Computed values

CdFrCl3 (Pm-3m, no. 221), [110]–[001] shear strain: +2.25% by r2SCAN+SOC -> theoretical band gap 2.43 eV
GaFe3 (Immm, no. 71), uniaxially strained by +1% along [010] by DFT-r2SCAN (remark: without LO-TO splitting) -> maximum zone-center phonon frequency (no LO-TO splitting) 292 cm^-1